Calculated properties

At the r2SCAN level, the 14 non-hydroxyl O atoms (those within 4 Å of the defect) at interstitial H (charge -1; as a hydroxyl; nearest metals Ga at 2.3 Å, Ga at 2.5 Å, Ga at 2.6 Å, Ga at 2.7 Å and Ga at 2.7 Å) in amorphous In-Ga oxide (In:Ga = 1:5) (remark: not checked against measurements; a learned potential made the glass; metals trap two of the electrons, and in HSE06 such forms are almost never as stable as charge +1; includes a lasting rearrangement of the glass; without the cell's charged background, about 0.2 eV higher per unit of positive charge) shows an average initial-state O 1s core-level binding energy shift relative to the same atoms in the defect-free structure of -0.20 eV.
At the r2SCAN level, the 12 non-hydroxyl O atoms (those within 4 Å of the defect) at interstitial H (charge -1; as a hydroxyl; nearest metals In at 2.6 Å, Ga at 2.8 Å, In at 2.9 Å, Ga at 3.0 Å and In at 3.1 Å) in non-crystalline In–Ga–Zn oxide with [In]:[Ga]:[Zn] = 2:3:1 (remark: not checked against measurements; a learned potential made the glass; metals trap two of the electrons, and in HSE06 such forms are almost never as stable as charge +1; includes a lasting rearrangement of the glass; without the cell's charged background, about 0.2 eV higher per unit of positive charge) shows an average initial-state O 1s core-level binding energy shift relative to the same atoms in the defect-free structure of 0.08 eV.
At the r2SCAN level, the 10 O atoms (those within 4 Å of the defect) at an O vacancy (charge +2; the missing O was bonded to 1 In, 1 Ga and 1 Zn; nearest metals In at 2.2 Å, Ga at 2.3 Å, Zn at 2.4 Å, Zn at 3.2 Å and Zn at 3.3 Å) in non-crystalline In–Ga–Zn oxide with [In]:[Ga]:[Zn] = 1:1:2 (remark: not checked against measurements; a learned potential made the glass; without the cell's charged background, about 0.2 eV higher per unit of positive charge) shows an average initial-state O 1s core-level binding energy shift relative to the same atoms in the defect-free structure of 0.32 eV.